Ti₃Hf₂CN₄ [C2/m] / PET-OMat-S (machine-learned potential) / enthalpy of formation: -1.62 eV per atom
Ge₃Si [P6₃mc], under biaxial strain of -2.4% in the (0001) plane / GFN1-xTB (tight binding) / lowest q = 0 optical phonon frequency ν_opt (minus sign if imaginary): 41.59 cm^-1
ZnCu₂Ni [P4/mmm], uniaxial strain ε = +1.5% along [001] / PET-OMAD-S (machine-learned potential) / E_strain: 0.956 meV atom⁻¹ / σ (uniaxial, tension positive): 1.804 GPa
AlB₅N₆ [P6̄2m] / DFT-LDA / V/N: 9.3 Å3/atom